Computed values

When Co3Ga2Ge (space group Cmmm) (+3.6% shear strain between [100] and [001]) is calculated with MACE-MPA-0 (machine-learned potential), the E_strain is 4.186 meV atom⁻¹ and the tangential stress is 3.146 GPa.

When KN3 (space group R-3m) is calculated with PET-OMAD-S (machine-learned potential), the elastic modulus C44 is 1.30 GPa, the Voigt-Reuss-Hill Poisson ratio ν_VRH is 0.395, the longitudinal wave velocity of the polycrystalline aggregate is 3.602 km s⁻¹, the v_t (polycrystal) is 1.502 km s⁻¹ and the θ_D from elastic constants is 185.5 K.

When Ba2SrPbPt2O6 (space group #8) (under biaxial strain of +1.6% in the (010) plane, other dimensions fixed) is calculated with SevenNet-l3i5 (machine-learned potential) (remark: without LO-TO splitting), the highest optical phonon frequency at Γ is 561 cm-1.

We ran MACE-MPA-0 (machine-learned potential) on the titanium niobium antimonide TiNbSb (space group #107) and found that its formation energy is -0.3 eV/atom.